{"formula": "Nb1 Ni5 Ru1 W1", "sg": "Pmm2", "case": "ε_biax = -3% in the (001) plane, all other strains zero", "xc": "r2SCAN", "density of states within about 0.2 eV of the Fermi level [states/eV per atom]": 1.127, "energy relative to the unstrained cell [meV/atom]": 41.63, "mean in-plane stress, positive in tension [GPa]": -19.02}
{"formula": "Sb1 Sr1 Zr1", "sg": "I4/mmm", "case": "(001)-plane biaxial strain: +1.2%", "xc": "LDA", "density of states within about 0.2 eV of the Fermi level [states/eV per atom]": 0.906, "mean in-plane stress, positive in tension [GPa]": 1.323}
{"formula": "BaAu", "sg": "Pnma", "case": "+0.75% uniaxial strain along [010]", "xc": "LDA", "density of states within about 0.2 eV of the Fermi level [states/eV per atom]": 0.616, "energy relative to the unstrained cell [meV/atom]": 0.165, "uniaxial stress, positive in tension [GPa]": 0.285}
{"formula": "ordered Pd2In0.5Ga2.5", "sg": "Cm", "xc": "r2SCAN", "density of states within about 0.2 eV of the Fermi level [states/eV per atom]": 0.253}
{"formula": "Cd1 Co1 Fe1", "sg": "P3m1", "xc": "SOGGA11", "density of states within about 0.2 eV of the Fermi level [states/eV per atom]": 1.167, "spin polarisation near the Fermi level [%]": -59.46, "largest spin moment on one atom [μB]": 2.578}
{"formula": "Al1 N1 Nb3", "sg": "Cmcm", "case": "cell parameters taken from Nb3GaN", "xc": "r2SCAN+SOC", "density of states within about 0.2 eV of the Fermi level [states/eV per atom]": 0.503}
{"formula": "Au3 Cu2", "sg": "R-3m", "case": "cell parameters taken from Pd3Cu2", "xc": "LDA", "density of states within about 0.2 eV of the Fermi level [states/eV per atom]": 0.285}
{"formula": "As2 Ba1 Ta1", "sg": "P63/mmc", "xc": "r2SCAN", "density of states within about 0.2 eV of the Fermi level [states/eV per atom]": 0.543}
{"formula": "O1 Y3", "sg": "P6322", "xc": "r2SCAN", "density of states within about 0.2 eV of the Fermi level [states/eV per atom]": 1.199, "shear modulus (Hill average) [GPa]": 38.17, "Young's modulus (Hill average) [GPa]": 96.22, "elastic constant C11 [GPa]": 117.2, "elastic constant C12 [GPa]": 49.07, "elastic constant C13 [GPa]": 35.71}
{"formula": "Ni3 Sn4", "sg": "C2/m", "case": "under +3% shear between [001] and [010]", "xc": "PBEsol", "density of states within about 0.2 eV of the Fermi level [states/eV per atom]": 0.403, "energy relative to the unstrained cell [meV/atom]": 3.031, "shear stress [GPa]": 1.864}
{"formula": "Ir4 Mn5", "sg": "I4/mmm", "case": "P = 6 GPa", "xc": "r2SCAN", "remark": "not the ground state; doubtful: the run may have ended in a false, metastable or unconverged electronic or spin state", "density of states within about 0.2 eV of the Fermi level [states/eV per atom]": 0.944, "spin polarisation near the Fermi level [%]": -18.27, "largest spin moment on one atom [μB]": 2.889}
{"formula": "ScNbMnFe", "sg": "P42/mmc", "xc": "LDA (VWN)", "density of states within about 0.2 eV of the Fermi level [states/eV per atom]": 1.066, "largest spin moment on one atom [μB]": 0.000}
{"formula": "Cd1 S4 Sn3", "sg": "Pm-3m", "case": "(001)-plane biaxial strain: -1.6%", "xc": "optB88-vdW", "density of states within about 0.2 eV of the Fermi level [states/eV per atom]": 0.147}
{"formula": "Cu1 Ir1 Nb1 Ru1", "sg": "Pmmm", "case": "(001)-plane biaxial strain: +2.4%", "xc": "WC", "density of states within about 0.2 eV of the Fermi level [states/eV per atom]": 0.918, "mean Fermi velocity [10⁵ m/s]": 2.931}
{"formula": "Sr2LiAuIn4", "sg": "Amm2", "xc": "HISS", "density of states within about 0.2 eV of the Fermi level [states/eV per atom]": 0.308}
{"formula": "Sc1 Si2", "sg": "I4/mmm", "xc": "LDA (VWN)", "density of states within about 0.2 eV of the Fermi level [states/eV per atom]": 0.923, "mean Fermi velocity [10⁵ m/s]": 4.196}